Simulation summary

hydroxylated α-quartz SiO2(0001) (9.7 geminal silanols/nm²), etch step (*O)2SiF2 + HF(g) + MeOH(g) → (*O)SiF3 + *OH + CH3OH(g) (HF breaking the Si-O back bond, with MeOH as the proton's relay), 1.44 nm² surface cell; HSE06-D3(BJ)//r²SCAN+rVV10 with a CCSD(T) cluster correction (remark: r2SCAN+rVV10 missed its lab check on barriers; a higher saddle may lie on the way; a lower path may exist); E(TS) − E(adsorbed reactants): 1.79 eV; energy of the transition state with respect to the infinitely separated reactants: 0.45 eV; Ea,rev (from adsorbed products): 0.81 eV; maximum energy increase from any state to any later state along the reaction path, counting desorption: 1.79 eV
Ge(100)-(2×1):SH,H with one SH and one H per dimer and the SH groups aligned along one side of the row, reaction S-H* + SiH3(NiPr2) → S-SiH3* + HNiPr2 (first ligand exchange), 1.28 nm² surface cell; rev-vdW-DF2//r²SCAN+rVV10 (remark: r2SCAN+rVV10 missed its lab check on barriers); surface reaction barrier from the adsorbed reactant, E_act: 0.30 eV; ETS − E(separated reactants): -0.19 eV; Ea,rev (from adsorbed products): 0.66 eV; energetic span δE, max(Ej − Ei) with state j after state i, desorption included: 0.39 eV